| Formula | System | Method | Remark | Stable charge across the gap of Si0.25Ge0.75 [e] |
|---|---|---|---|---|
| O vacancy with added 2 F near the interface of SiO2 on relaxed Si0.25Ge0.75(001) | a-SiO2 side of interface 1, d = 0.0 Å | HISS | one site in one model; shallow levels aren't counted | 0.00 |